formula; case; theory; remark; net s spin on the atom (in its PAW sphere) [electrons]; net p spin on the atom (in its PAW sphere) [electrons]; net d spin on the atom (in its PAW sphere) [electrons]
amorphous InGaZnO4 with a low mass density of 4.75 g cm⁻³; "Ga atom (neighbours O at 1.79, 1.80 and 1.84 Å; nearest metal Zn at 2.85 Å; 1.9 Å from the defect) at an O vacancy (charge +1; the missing O was bonded to 2 In and 1 Ga; nearest metals In at 1.6 Å, Ga at 1.9 Å, Zn at 2.5 Å, In at 2.8 Å and Ga at 3.0 Å)"; LAK on r2SCAN geometries; "a learned potential made the glass; this form is never the stable one in HSE06"; 0.021; 0.052; 0.016